DFT results

formula & space group & method & result \\
\hline
Y8As4PS3 & R-3m, rhombohedral & DFT (r2SCAN) & formation enthalpy -2.04 eV atom⁻¹ \\
Ba3GaGe3 & Imm2, orthorhombic & DFT (r2SCAN) & formation enthalpy -0.68 eV atom⁻¹ \\
Sr3MgPdO6 & R-3c, rhombohedral & DFT (r2SCAN) & average Bader volume of Sr 15.9 Å3; average Bader volume of Mg 5.1 Å3; average Bader volume of Pd 10.5 Å3; average Bader volume of O 14.0 Å3 \\
LaCuTa2O7Cl & P4/mmm, tetragonal & hybrid DFT (HSE06) & calculated lowest direct bandgap 2.80 eV; calculated band gap including spin-orbit coupling 2.79 eV \\